{"formula": "AgCuAl₂", "sg": "P2/m, No. 10", "case": "Ge_Al (next to 2 Ag, 6 Al and 4 Cu), 12.5% Ge-doped, at a (001) biaxial strain of +2.4% (ordered structure's axes)", "xc": "PBEsol", "electronic DOS in a window of about ±0.4 eV centered on the Fermi energy [states/eV per atom]": 0.345}
{"formula": "ordered Sn₀.₂Si₀.₈C", "sg": "I4̄, No. 82", "case": "B_C (next to 4 Si), 1/20 substitution", "xc": "PBEsol", "remark": "doubtful", "net spin magnetic moment per cell [Bohr magnetons]": 0.172, "largest on-site spin moment [Bohr magnetons]": 0.025}
{"formula": "alpha-ScHO2", "sg": "Pnma", "case": "(010) surface, 8.1 Å film", "xc": "LDA", "VBM depth below vacuum [eV]": 5.95}
{"formula": "ordered Hf₀.₅Ti₀.₅Si₂ (110)", "sg": "F222, No. 22", "case": "8.4 Å slab", "xc": "MACE-MPA-0 (machine-learned potential)", "E_surf [J/m²]": 2.02}
{"formula": "CdI2-type FeI₂", "expt.": "formation enthalpy = -25 kcal/mol, or -0.361 eV/atom (298 K)", "xc": "LDA", "remark": "not the ground state; doubtful: it includes the strain energy of another functional's geometry", "ΔE_f [eV atom⁻¹]": -0.39}
{"formula": "ordered Sn₀.₄Ge₀.₆Se₀.₄Te₀.₆", "sg": "Cm, No. 8", "xc": "PBEsol", "closest atom–atom distance [Å]": 2.566}
{"formula": "MoN (110)", "sg": "I4/mmm, No. 139", "case": "6.0 Å slab", "xc": "PBEsol", "electronic DOS in a window of about ±0.2 eV centered on the Fermi energy [states/eV per atom]": 0.277}
{"formula": "ZrNCl", "case": "Br_Cl in a sheet, 1/8 substitution", "xc": "PBEsol", "ΔE_sub [eV]": 0.34}